Simulation summary

At the scalar-relativistic LDA level, an isolated system of one neutral iodine atom and one neutral cesium atom (lowest-energy state found, classical scattering from the repulsive branch, as a function of c.m. collision energy) (remark: not checked against measurements) shows a σm at 100 eV of 6.69 Å², a σm at 300 eV of 4.05 Å², a σm at 1000 eV of 2.19 Å² and a σm at 3000 eV of 1.15 Å².
According to optB88-vdW//rev-vdW-DF2, the surface reaction H₂* + Cl* → HCl* + H* on the Al/Ir-terminated IrAl(110) surface (remark: not checked against measurements) has a reaction energy E_rxn, non-interacting separate adsorbates of 0.23 eV.
According to r2SCAN on r2SCAN+rVV10 geometries, a Cl atom (bonded to Zr; one of 4 alike) of gaseous zirconium tetrachloride (ZrCl4) (isolated molecule) has a Bader charge on Cl in the ground state of -0.58 e and a Bader charge on core-ionised Cl, counting the hole's positive charge of 0.12 e.
At the r2SCAN-D4//ωB97X-D3(BJ) level, the gas-phase dissociative ionization e⁻ + RuEt(CO) → Ru(CO)⁺ + C2H5 + 2 e⁻ (remark: not checked against measurements) shows a thermochemical threshold at 0 K of 10.16 eV.
At the B2GP-PLYP-D3(BJ)//ωB97X-D3(BJ) level, the gas-phase dissociative ionization e⁻ + 1-C6H12 → CH3CH2CH2CHCHCH2⁺ + H + 2 e⁻ (parent molecule: 1-hexene) (remark: this method's mean absolute error is over its lab check's limit) shows a thermochemical threshold at 0 K of 10.67 eV.
According to r2SCAN+rVV10, the reaction HCl(g) → HCl(surface, split or whole) on rearranged clean β-Ga₂O₃(010) + 5.1 adsorbed HCl per nm² (1.37 nm² surface cell) (remark: not checked against measurements; a rebuilt layer, which a real surface needn't reach) has a mean energy of reaction for building up this coverage from zero of -2.25 eV and an avg. reaction energy, initial coverage 2.9 nm⁻², final coverage as stated of -1.98 eV.
At the transition-state theory on optB88-vdW//r2SCAN+rVV10 level, bis(ethylcyclopentadienyl)ruthenium adsorbed on a full inhibitor layer of (dimethylamino)trimethylsilane (bound by SiMe3(NMe2) → SiC5H14N* + ½ H2; 2.0 per nm²) on clean (110) surface of molybdenum (1.54 nm² supercell) (remark: not checked against measurements; the adsorbed precursor has a lower state, perhaps behind a barrier; with estimated vibrations) shows an activation energy of non-dissociative desorption at 250 °C (Arrhenius) of 0.83 eV, a lg(k_des/s⁻¹), molecular desorption, T = 150 °C of 8.3, a lg(k_des/s⁻¹), molecular desorption, T = 250 °C of 10.2 and a lg(k_des/s⁻¹), molecular desorption, T = 350 °C of 11.5.
At the HSE06 on r2SCAN geometries level, an O atom (bonded to 3 In; 2.67 Å from the defect) at an O vacancy (charge 0; the missing O was bonded to 2 In and 2 Zn; nearest metals In at 1.7 Å, Zn at 1.8 Å, In at 2.4 Å, Ga at 3.0 Å and Zn at 3.5 Å) in amorphous InGaZnO₄ (a-InGaZnO₄) (remark: such values missed their lab check; a learned potential made the glass; includes a lasting rearrangement of the glass) shows a nuclear quadrupole coupling constant C_Q of ¹⁷O of 3.97 MHz.
At the rev-vdW-DF2 level, the reaction CHC(O)CH2O* → CHC(O)CHO* + H* on Cu(111) (remark: this method missed its lab check) shows an intrinsic activation energy of the surface step, from the adsorbed reactant of 1.12 eV.
According to HSE06 ΔSCF, a Hf atom (bonded to 5 O at 1.94 to 2.19 Å; 0.6 Å into the amorphous HfO2 from the interface) in a stack of amorphous HfO₂/amorphous InGaZn₄O₇ heterostructure (remark: atoms' shifts narrowly missed their lab check; one small model of the interface; the frozen core made Hf's shifts 21% too large in test molecules) has a ΔEB(Hf 4f) referenced to the average line position inside the a-HfO₂ layer of -0.28 eV.
According to r2SCAN-D4//ωB97X-D3(BJ), RhCl(PF₃)₂ → Rh(PF₃)₂ + Cl (gas phase) (remark: not checked against measurements) has a bond dissociation energy D_0 of 3.83 eV.
According to BEEF-vdW on rev-vdW-DF2 geometries, an ordered monolayer of the amine C6H7N (R-NH2 → RNH2*, R = phenyl) on pristine (0001) facet of Co (Γ = 4.76 molecules nm⁻², 2/cell) (remark: this kind of calculation missed its lab check; such changes were mostly too negative) has a work function change upon coating of -2.22 eV.
According to r2SCAN ΔSCF, a tantalum atom occupying a tungsten lattice site in 2H-WSe₂ [P6₃/mmc, No. 194] (2H polytype, at the measured lattice, charge -1, atom: W with 6 Se at 2.52 to 2.53 Å, 3.3 Å from the defect) (remark: such values missed their lab check, which had only other elements) has a ΔEB(W 4f) relative to the perfect crystal of -0.45 eV, an initial-state contribution to the W 4f core-level shift relative to the perfect crystal of -0.45 eV and a final-state term of the W 4f CLS (referenced to the defect-free bulk) of 0.00 eV.
At the r2SCAN-D4//ωB97X-D3(BJ) level, the gas-phase dissociative electron attachment e⁻ + InMe(SiMe3) → In(SiMe3)⁻ + CH3 (remark: not checked against measurements) shows a thermochemical threshold at 0 K of 0.66 eV.
At the ωB97M-V//ωB97X-D3(BJ) level, the gas-phase dissociative electron attachment e⁻ + Hf(NMe2)(OH)3 → Hf(OH)3⁻ + NMe2 (remark: not checked against measurements) shows a thermochemical threshold at 0 K of 3.53 eV.
At the r2SCAN+rVV10 level, one CO2 molecule on free-standing monolayer h-BN with a triangular nine-atom hole (six B and three N) whose 9 rim atoms each carry one H (at the top of the permeation barrier) shows a minimum distance between C of the molecule and N of the sheet of 3.07 Å, a longest C-O bond length in the molecule of 1.169 Å, a pore expansion (mean in-plane displacement of the nearest atoms away from the guest) of 0.05 Å, a greatest distance by which a membrane atom is displaced of 0.36 Å, an E_def(sheet) of 0.07 eV and a total magnetic moment of 0.00 Bohr magnetons.
According to ωB97M-V//ωB97X-D3(BJ), the gas-phase dissociative ionization e⁻ + C2HCl3 → CCl2CCl + H⁺ + 2 e⁻ (parent molecule: trichloroethylene) has a thermochemical threshold at 0 K of 18.18 eV.
According to r2SCAN+rVV10, α-PbO2-type TiO2 with 4 Ge for Ti in 8 formula units (one quasi-random cell, stress-free) (remark: this method missed its lab check; these methods wrongly put other TiO2 phases below rutile; the α-PbO2-type cell's phonons weren't tested) has an E − E_rutile of 10.1 meV per formula unit.
According to harmonic transition-state theory on r2SCAN+rVV10//rev-vdW-DF2, the reaction Ti(N(CH3)2)Cl* → Ti(N(CH3)2)* + Cl* on Si-terminated C54-TiSi2(111) (remark: the same calculation in rev-vdW-DF2 missed its lab check on barriers) has a log₁₀ of the forward rate constant kf (s⁻¹) at 200 °C of 4.4, a log₁₀ of the forward rate constant kf (s⁻¹) at 300 °C of 6.0, a log₁₀ of the forward rate constant kf (s⁻¹) at 400 °C of 7.1 and a log10 of the reverse rate constant in s⁻¹ at 300 °C, per site at unit coverages of 10.7.
At the ωB97M-V//ωB97X-D3(BJ) level, the vapor-phase conversion of MoBr₄ and Si₂H₆ into MoHBr₃ and SiH₃SiH₂Br by exchange of ligands (remark: not checked against measurements) shows an enthalpy of reaction at 298 K of 24.9 kJ/mol, a ΔGr at 1 bar and 100 °C of 11.8 kJ/mol, a ΔGr at 1 bar and 200 °C of 7.7 kJ/mol, a ΔGr at 1 bar and 300 °C of 3.6 kJ/mol and a ΔGr at 1 bar and 400 °C of -0.7 kJ/mol.
According to ωB97M-V/SMD//B3LYP-D4 with no outer waters, the [Ir(OH)₅(H₂O)]²⁻ anion in water (singlet octahedral complex) has a lowest Ir–OH Wiberg bond index of 0.42, a highest WBI among the Ir–OH bonds of 0.52 and an Ir–OH2 Wiberg bond index of 0.26.
At the harmonic transition-state theory on r2SCAN+rVV10//rev-vdW-DF2 level, the reaction SiH2N(CH3)2* → SiHN(CH3)2* + H* on Ni/Si-terminated NiSi(111) (remark: the same calculation in rev-vdW-DF2 missed its lab check on barriers; the surface itself rearranges) shows a log₁₀ of the forward rate constant kf (s⁻¹) at 200 °C of 7.4, a log₁₀ of the forward rate constant kf (s⁻¹) at 300 °C of 8.3, a log₁₀ of the forward rate constant kf (s⁻¹) at 400 °C of 8.9 and a log10 of the reverse rate constant in s⁻¹ at 300 °C, per site at unit coverages of 2.7.
According to r2SCAN+rVV10, the reaction Sn* + 4 CH3COOH(g) → Sn vacancy holding 4 H + Sn(CH3COO)4(g) at a top Sn atom (originally bonded to 5 O) on clean SnO₂(110) (rutile) (1.29 nm² surface cell) (remark: this method missed its lab check on which materials etch; sensitive to the slab's thickness) has a ΔE_rxn per atom removed (overall reaction) of -2.34 eV.
At the DFT (r2SCAN) level, an O atom (bonded to 3 Hf at 2.04 to 2.12 Å; 2.8 Å from the defect's centre; 4.5 Å into the monoclinic HfO2(010) from the electrode's outer plane) at Cl on O's site (2.1 Å into the monoclinic HfO2(010) from the electrode's outer plane) in a stack of W(110)/m-HfO₂(010)/W(110) (+5.6 O/nm²) (remark: one small model of the interface; includes a wider rearrangement of the stack; atoms move off their sites) shows a Bader charge on O in the ground state of -1.32 e and a number of electrons gained by the core-ionized atom in bands within ~1 eV of EF of 0.00.